Computed values

When the reaction W((CH3)3CN)2(N(CH3)2)2(g) + 3 H2(g) → W(s) + 4 HCN(g) + 8 CH4(g) is calculated with ωB97M-V with measured sublimation enthalpies (remark: this method missed its lab check), the ΔH(298 K) of reaction is 0.86 eV. We ran r²SCAN on an O atom (bonded to 3 In; 2.20 Å from the defect) at an O vacancy (charge +2; the missing O was bonded to 3 In and 1 Ga; nearest metals In at 2.2 Å, Ga at 2.2 Å, In at 2.3 Å, In at 2.5 Å and In at 3.3 Å) in amorphous indium gallium oxide with an atomic In:Ga ratio of 3:1 (remark: not checked against measurements; a learned potential made the glass; the structure isn't a minimum in HSE06; without the cell's charged background, about 0.2 eV higher per unit of positive charge; with the core hole its sign may differ) and found that its initial-state O 1s core-level binding energy shift relative to the O average in the defect-free film is 0.17 eV and its O 1s binding energy shift without final-state effects, relative to the same atom in the absence of the defect is 0.62 eV.